With rev-vdW-DF2, we obtain for *COOH → *COH + *O over Rh(211) a O-C distance in the transition state (breaking bond) of 2.00 Å, a magnitude of the transition state's imaginary frequency (rigid slab) of 398 cm-1, a net Bader charge on the adsorbate in the transition state of -0.67 e and a zero-point correction to the forward barrier of -0.09 eV.